DFT results

Bi2(CO3)3 in Cm, No. 8 was studied in HSE06 with spin-orbit coupling, where its overall proportion of CBM spin polarization along one axis from HSE06 equals 68 %, its valley splitting at the valence band maximum (HSE06) equals 3 meV and its difference between the minimum direct gap and the fundamental gap (HSE06+SOC) equals 0.09 eV.
AgBiTi2O6 in Pmc21 was studied in HSE06 with spin-orbit coupling, where its overall proportion of CBM spin polarization along one axis from HSE06 equals 97 %, its valley splitting at the valence band maximum (HSE06) equals 19 meV and its difference between the minimum direct gap and the fundamental gap (HSE06+SOC) equals 0.10 eV.